Task: estimate the rVV10 result for Co4 Ge4 Nb1 Ta3 (P$\bar{4}$3m) (+1% uniaxial strain along [110], other dimensions held).
Answer: energy relative to the unstrained cell 1.506 meV/atom and uniaxial stress, positive in tension 2.994 GPa

Task: estimate the rVV10 result for In2SeS5 (P1).
Answer: shear modulus (Hill average) 9.45 GPa, Young's modulus (Hill average) 24.79 GPa, highest zone-centre vibration of the computed cell 435.3 cm⁻¹, energy of mixing from InSe3 and InS3 in the P1 structure -4.037 meV/atom and Poisson's ratio (Hill average) 0.312

Q: What does r2SCAN+D3(BJ) give for Ag1 H6 Ir1 K1 Na1 (F$\bar{4}$3m)?
A: The formation energy is -0.2 eV/atom.

Task: estimate the PBEsol+U+D3(BJ)-ATM result for Mg6 O8 Zr1 (Fm$\bar{3}$m) (remark: without LO-TO splitting).
Answer: highest zone-center phonon frequency 674 cm-1